Computed values

Q: What does r2SCAN meta-GGA give for tetragonal Zr₂AgCu intermetallic (P4/mmm) (remark: without LO-TO splitting)?
A: The top zone-centre optical mode is 183 cm⁻¹.

Task: estimate the PET-OMat-S+D3(BJ) (machine-learned potential) result for C6Br4O6Ru2 (C2/m) (at 1 GPa) (remark: without LO-TO splitting).
Answer: top zone-centre optical mode 2131 cm⁻¹